DFT results

Q: What does DFT (r2SCAN) give for Mn2Co2NiRhGa2 (space group P-4m2)?
A: The density of states at the Fermi energy is 0.35 per eV per atom.

Task: estimate the DFT (r2SCAN) result for ordered RuGa0.5Al0.5 (space group Fm-3m).
Answer: density of states at the Fermi energy 0.82 per eV per atom

Task: estimate the DFT (r2SCAN) result for ScZr2NiCu2Ga3 (space group Amm2).
Answer: density of states at the Fermi energy 0.66 per eV per atom

Q: What does DFT (r2SCAN) give for Pd8In2Al (space group Immm)?
A: The density of states at the Fermi energy is 0.29 per eV per atom.

Task: estimate the DFT (r2SCAN) result for Zr2InC MAX phase (space group P63/mmc).
Answer: density of states at the Fermi energy 0.26 per eV per atom

Task: estimate the DFT (r2SCAN) result for La6CoRh2Pt (space group R3).
Answer: density of states at the Fermi energy 0.71 per eV per atom

Task: estimate the DFT (r2SCAN) result for SrLaAgAu (space group Amm2).
Answer: density of states at the Fermi energy 0.74 per eV per atom

Q: What does DFT (r2SCAN) give for NiPt6In (space group P4/mmm)?
A: The density of states at the Fermi energy is 0.95 per eV per atom.

Task: estimate the DFT (r2SCAN) result for Y4PSeS2 (space group P2/m).
Answer: density of states at the Fermi energy 0.36 per eV per atom

Task: estimate the DFT (r2SCAN) result for Mg3Pd2Cu (space group Cmmm).
Answer: density of states at the Fermi energy 0.33 per eV per atom

Task: estimate the DFT (r2SCAN) result for Zr3TiN (space group C2/m).
Answer: density of states at the Fermi energy 0.72 per eV per atom

Task: estimate the DFT (r2SCAN) result for Ni5Cu2Zn (space group I4/mmm).
Answer: density of states at the Fermi energy 0.69 per eV per atom